Computed values

We ran r²SCAN on Ho6WN6F6 (space group R-3) and found that its shear modulus is 41 GPa and its Young's modulus of elasticity is 109 GPa.
We ran PBEsol on Tm10Ca5H4O10F16 (space group P-3m1, no. 164) and found that its shear modulus is 55 GPa and its Young's modulus of elasticity is 141 GPa.
When LaSc2Te4 (space group Cmcm) is calculated with r²SCAN+rVV10, the shear modulus is 27 GPa and the Young's modulus of elasticity is 69 GPa.
We ran r²SCAN+rVV10 on Ga2Cd5Sb2S5 (space group Imm2, no. 44) and found that its shear modulus is 21 GPa and its Young's modulus of elasticity is 55 GPa.
We ran r²SCAN on PtOsTaYSb2 (space group Pmn21, no. 31) and found that its shear modulus is 64 GPa and its Young's modulus of elasticity is 168 GPa.
We ran r²SCAN+U on WInO4 (space group C2/m, no. 12) and found that its shear modulus is 90 GPa and its Young's modulus of elasticity is 237 GPa.
When AlGaBaLiNaO2N2 (space group P2/m, no. 10) is calculated with r²SCAN, the shear modulus is 62 GPa and the Young's modulus of elasticity is 154 GPa.
We ran r²SCAN on In4S3 (space group C2/m, no. 12) and found that its shear modulus is 12 GPa and its Young's modulus of elasticity is 31 GPa.
We ran r²SCAN on CoHf3 (space group Cmcm, no. 63) and found that its shear modulus is 40 GPa and its Young's modulus of elasticity is 108 GPa.
We ran r²SCAN on IrScS3 (space group R-3, no. 148) and found that its shear modulus is 56 GPa and its Young's modulus of elasticity is 145 GPa.
When dimagnesium iron hexahydride (space group Fm-3m, no. 225) is calculated with r²SCAN, the shear modulus is 67 GPa and the Young's modulus of elasticity is 159 GPa.
We ran r²SCAN on Ru2ZrGe (space group Fm-3m) and found that its shear modulus is 106 GPa and its Young's modulus of elasticity is 276 GPa.
We ran r²SCAN on Ge31Si (space group I-43m) and found that its shear modulus is 56 GPa and its Young's modulus of elasticity is 133 GPa.
We ran r²SCAN+rVV10 on trifluoroamine oxide (space group R3m, no. 160) and found that its shear modulus is 3 GPa and its Young's modulus of elasticity is 7 GPa.
We ran r²SCAN+U on lithium vanadium oxyfluoride (space group P-3m1, no. 164) and found that its shear modulus is 72 GPa and its Young's modulus of elasticity is 177 GPa.
When NbBaO2N (space group Pmc21, no. 26) is calculated with r²SCAN, the shear modulus is 69 GPa and the Young's modulus of elasticity is 169 GPa.
We ran r²SCAN on Ga2CdHg3Mg2Cu2Te10 (space group C2, no. 5) and found that its shear modulus is 17 GPa and its Young's modulus of elasticity is 46 GPa.
We ran r²SCAN on cesium metaniobate (space group P21/c, no. 14) and found that its shear modulus is 17 GPa and its Young's modulus of elasticity is 46 GPa.
When OsCoGd2B4 (space group P21/m, no. 11) is calculated with r²SCAN, the shear modulus is 111 GPa and the Young's modulus of elasticity is 274 GPa.
We ran r²SCAN+rVV10 on defect chalcopyrite HgGa2S4 (space group I-4) and found that its shear modulus is 23 GPa and its Young's modulus of elasticity is 60 GPa.
We ran r²SCAN+rVV10 on Sn3InSc5Se12 (space group P3m1, no. 156) and found that its shear modulus is 19 GPa and its Young's modulus of elasticity is 48 GPa.
When CaAl2Si2 (space group P-3m1) is calculated with r²SCAN, the shear modulus is 47 GPa and the Young's modulus of elasticity is 115 GPa.
When iron monoxide (space group C2/c, no. 15) is calculated with r²SCAN+U, the shear modulus is 63 GPa and the Young's modulus of elasticity is 167 GPa. Experiment gives FeO (wüstite, Fm-3m) a shear modulus of 47 GPa (298 K, polycrystalline average).
When Sc5Ta2B12 (space group Immm) is calculated with r²SCAN, the shear modulus is 197 GPa and the Young's modulus of elasticity is 443 GPa.